Calculated properties

SrBa2TeO6 (R-3, rhombohedral) by r²SCAN+rVV10 => volume 15.7 Å3/atom
W10Se19 (Imm2, orthorhombic) by r²SCAN+rVV10 => density 8.97 g cm⁻³, energy relative to competing phases 68 meV atom⁻¹, E_coh 5.20 eV per atom